Computed values

Within r2SCAN, the recoil ejection of RuO from the surface of pristine Ru(0001) after an uptake of 1.3 O atoms nm⁻² (kick along the outward normal to the group RuO as a whole with ligands that it shared with its neighbours, which has 9 Ru-Ru and 2 O-Ru bonds to the surface and whose Ru lies 1.09 Å below the highest atom, 0.76 nm² cell at 0 K) is found to have a mean length of the Ru-Ru bonds anchoring it to the surface, before the kick of 2.71 Å, a mean length of its O-Ru bonds to the surface before the kick of 1.99 Å, an initial Ru-O bond length within the group of 2.00 Å, a summed Bader atomic charges of the moiety before the momentum kick of -0.65 e, an atoms-in-molecules (AIM) charge on the kicked Ru before the impulse of 0.21 e and an avg. Bader charge (bonded Ru neighbors, pre-kick) of 0.05 e.